DFT results

Compound & Case & Functional & Remark & E_seg at the most stable segregation site, relative to a substitutional site in bulk CoSi₂ (negative if bound) [eV] \\
\hline
Ru substituting for Si at the coincidence interface of Si-terminated CoSi2(111) with Ta-terminated WC-type TaN(0001) & one solute atom per 0.86 nm², matched at 7:12 surface cells, rotated by 10.9°, TaN strained by -2.2% and -2.2% & DFT (r2SCAN) & not checked against measurements; an idealized interface, with no sites tried inside the TaN; may depend strongly on the coverage; the solute relaxes over 1 Å off that site & -0.96 \\
Mn substituting for Si at the Σ5 (310)[001] symmetric tilt grain boundary in fluorite CoSi2 & one solute atom per 0.89 nm² & RPBE & not checked against measurements & -0.59 \\